Simulation summary

Q: What does r2SCAN meta-GGA give for the ZrIr3/O-terminated diamond(001) metal-semiconductor junction?
A: The interfacial energy is -1.55 J m⁻².

Q: What does r2SCAN meta-GGA give for the ErSi/Si(001) metal-semiconductor junction, with interfacial Zn?
A: The interfacial energy is 1.01 J m⁻².

Task: estimate the r2SCAN meta-GGA result for MoSi2 on Ge(111).
Answer: interfacial energy 1.68 J m⁻²

Q: What does r2SCAN meta-GGA give for the CuAl2/AlGaN2(000-1) metal-semiconductor junction?
A: The interfacial energy is 0.63 J m⁻².

Q: What does r2SCAN meta-GGA give for the Ti2In5/ZnS(001) metal-semiconductor junction?
A: The interfacial energy is 0.44 J m⁻².

Task: estimate the r2SCAN meta-GGA result for the V3Ge/CdTe(001) metal-semiconductor junction.
Answer: interfacial energy 0.99 J m⁻²

Task: estimate the r2SCAN meta-GGA result for the VP/AlGaN2(0001) metal-semiconductor junction.
Answer: interfacial energy 1.59 J m⁻²

Task: estimate the r2SCAN meta-GGA result for the Zr3Cu4Si2/GaP(001) metal-semiconductor junction.
Answer: interfacial energy 0.03 J m⁻²

Task: estimate the r2SCAN meta-GGA result for the MgB2/diamond(110) metal-semiconductor junction.
Answer: interfacial energy 4.06 J m⁻²

Q: What does r2SCAN meta-GGA give for the TiCu/GaP(001) metal-semiconductor junction?
A: The interfacial energy is -0.27 J m⁻².

Task: estimate the r2SCAN meta-GGA result for PtIn2 on Si(001).
Answer: interfacial energy 0.62 J m⁻²

Q: What does r2SCAN meta-GGA give for the ErAu2/diamond(001) metal-semiconductor junction?
A: The interfacial energy is 2.89 J m⁻².